DFT results

Compound & Space group & System & Theory & Remark & Result \\
\hline
beta-Ga2O3 & C2/m & Ca on Ga's site next to a vacancy of O, charge +3, spin 1, on the Ga site with 4 O at a mean 1.84 Å and the O site with 3 Ga at a mean 1.91 Å, about C1 symmetry, nucleus: O with 2 Ga at 1.91 to 2.07 Å and 1 Ca at 2.37 Å, with the most spin, mean of 2 alike & DD-PBE0 on HSE06 geometries & - & isotropic ¹⁷O hyperfine coupling a -29.4 MHz; axial ¹⁷O hyperfine coupling b (A∥ = a + 2b) -63.7 MHz; quadrupole coupling eQVzz/h of ¹⁷O -12.7 MHz; net spin on the atom (in its Voronoi cell) 0.844 electrons \\
amorphous InGaZnO$_4$ quenched at 3 K/ps & - & Ga atom (bonded to 4 O; 3.28 Å from the defect) at an O vacancy holding one H (charge -1; as H on metal; the missing O was bonded to 1 In, 1 Ga and 1 Zn; nearest metals Zn at 1.7 Å, In at 2.0 Å, Ga at 2.6 Å, Ga at 3.4 Å and Ga at 3.6 Å) & LAK on r2SCAN geometries & such values missed their lab check; a learned potential made the glass; metals trap two of the electrons, and in HSE06 such forms are almost never as stable as charge +1 & quadrupole coupling C_Q of ⁷¹Ga 12.8 MHz \\